According to PET-OMat-S (machine-learned potential), PdSiGe in Pmn21 has a bulk elastic modulus of 112 GPa. According to HSE, trigonal molybdenum mercury indium fluoride MoHgInF$_6$ in P312, no. 149 (remark: doubtful: two programs disagree under PBEsol) has a mean atomic volume of 23.7 Å^3/atom. According to DFT-LDA, orthorhombic hafnium germanide HfGe in Cmcm, no. 63 has a density of states within about 0.2 eV of the Fermi energy of 0.348 states/eV per atom. At the v2-sregTM level, cubic barium ruthenium zinc oxide Ba$_2$RuZnO$_6$ in Fm-3m, no. 225 (under uniaxial strain of -1% in the [111] direction) (remark: not the ground state) shows a density of states within about 0.2 eV of the Fermi energy of 0.500 states/eV per atom, a spin polarization near E$_F$ of 99.68 % and a maximum atom-resolved spin moment of 1.284 μ_B. According to GGA-PBEsol, orthorhombic ordered ScSb$_{0.2}$P$_{0.8}$ in Immm, no. 71 (remark: without LO-TO splitting) has an ω$_{max}$(Γ) of 343 cm-1. At the r²SCAN level, tetragonal intermetallic Hf$_5$Hg in P4/mmm, no. 123 (remark: without LO-TO splitting) shows an ω$_{max}$(Γ) of 142 cm-1. At the GGA-PBEsol level, tetragonal palladium silicide PdSi$_2$ in I4/mcm, no. 140 (constrained to the CoSi$_2$ lattice) shows a density of states within about 0.2 eV of the Fermi energy of 0.233 states/eV per atom. At the PET-MAD-S 1.6 (machine-learned potential) level, cubic barium lutetium tantalate in Fm-3m, no. 225 shows a mean atomic volume of 14.7 Å^3/atom. According to SevenNet-l3i5 (machine-learned potential), rhombohedral ordered Cd$_{0.4}$Hg$_{0.6}$Te in R3m, no. 160 (remark: without LO-TO splitting) has an ω$_{max}$(Γ) of 138 cm-1. At the DFT-LDA level, tetragonal manganese osmium silicide MnOsSi$_4$ in P4/mmm, no. 123 shows a density of states within about 0.4 eV of the Fermi energy of 0.389 states/eV per atom. According to HSE, tetragonal intermetallic WCu$_4$Al$_3$ in I4/mmm, no. 139 has a lowest zone-centre optic mode frequency (negative when imaginary) of 117.2 cm-1. According to LAK, tetragonal intermetallic RuCuIn in P4/nmm, no. 129 has a density of states within about 0.2 eV of the Fermi energy of 0.582 states/eV per atom. At the HSE level, tetragonal intermetallic MnPd$_2$Pt in P4/mmm, no. 123 shows a calculated bandgap of 0.00 eV. According to WC, orthorhombic cadmium yttrium nitride CdY$_3$N in Pmmm, no. 47 (remark: doubtful: it includes the strain energy of another functional's geometry) has a formation energy of -0.87 eV per atom. At the DFT-LDA level, monoclinic Ba$_2$N$_2$H in C2/c, no. 15 shows a calculated bandgap of 0.00 eV. At the PBE0-1/3 level, trigonal scandium gallium nitride Sc$_2$GaN$_3$ in P-3m1, no. 164 (+0.5% biaxial strain parallel to (0001)) shows a calculated bandgap of 3.21 eV. At the GGA-PBEsol level, monoclinic indium gallium thallium antimonide InGaTlSb$_3$ in Cc, no. 9 (remark: without LO-TO splitting) shows an ω$_{max}$(Γ) of 202 cm-1. According to LAK, L12 Mn$_3$Ge in Pm-3m, no. 221 (under uniaxial strain of -2.4% in the [001] direction) has a calculated bandgap of 0.00 eV. Measurements on unstrained Mn3Ge (phase not stated) find a band gap of 0 eV (a metal, no gap). According to PET-OMat-S (machine-learned potential), tetragonal intermetallic Cu$_2$Ag$_2$Zn in I4/mmm, no. 139 has a mean atomic volume of 14.7 Å^3/atom. According to GGA-PBEsol, tetragonal ordered Rb$_2$S$_{0.5}$Se$_{0.5}$ in P4/mmm, no. 123 (-1% biaxial strain parallel to (001)) has a mean atomic volume of 39.3 Å^3/atom. According to RS-DDH, rhombohedral SrCdS$_2$O$_8$ in R-3, no. 148 (constrained to the SrMgS$_2$O$_8$ lattice) has a calculated bandgap of 8.51 eV. According to MACE-MPA-0 (machine-learned potential), Au2AgSi in R-3m (remark: doubtful: it relaxed to a cell whose proportions differ from the given one's by over 8%) has a G$_H$ of 16.10 GPa, a polycrystalline Young's modulus (Hill) of 45.12 GPa, an elastic constant C$_{11}$ of 90.03 GPa, an elastic constant C$_{12}$ of 63.67 GPa, an elastic constant C$_{13}$ of 99.63 GPa and an elastic constant C$_{33}$ of 148.9 GPa. According to HSE06+D3(BJ), monoclinic ordered TiTe$_{2.5}$S$_{0.5}$ in Pm, no. 6 has a mean atomic volume of 23.5 Å^3/atom. According to r2SCAN+D3(BJ), monoclinic zinc molybdenum oxide in C2/c, no. 15 has a hole effective mass (harmonic mean over directions) of 1.748 mₑ. According to PET-OMat-S (machine-learned potential), trigonal zirconium platinum oxide ZrPt$_2$O$_6$ in P-31m, no. 162 has a mean atomic volume of 11.8 Å^3/atom. According to GGA-PBEsol, orthorhombic intermetallic LaCu$_4$Ga in Cmmm, no. 65 has a formation energy of -0.27 eV per atom. According to r²SCAN, rhombohedral vanadium lead oxide VPbO$_2$ in R-3m, no. 166 (under uniaxial strain of +2% in the [11-20] direction) (remark: doubtful: the cells may be in different spin or electronic states, so their differences needn't come from the stated change; without LO-TO splitting) has an ω$_{max}$(Γ) of 515 cm-1. At the HSE level, orthorhombic intermetallic Pt$_5$Pb in Cmmm, no. 65 shows a calculated bandgap of 0.00 eV. At the GGA-PBEsol level, tetragonal hafnium tantalum vanadium carbide HfTa$_2$V$_3$C$_6$ in P4/mmm, no. 123 shows a lowest zone-centre optic mode frequency (negative when imaginary) of 91.14 cm-1. At the r²SCAN level, tetragonal Cs$_2$HgGeSe$_4$ in I-42m, no. 121 (under uniaxial strain of -3.6% in the [110] direction) shows a calculated bandgap of 1.90 eV. According to HISS, rhombohedral In$_5$N$_2$PAs$_2$ in R3m, no. 160 (+2.4% biaxial strain parallel to (0001)) has a mean atomic volume of 22.5 Å^3/atom. At the optB88-vdW level, Sr2PdPtH8 in C2/m shows a calculated bandgap of 1.75 eV.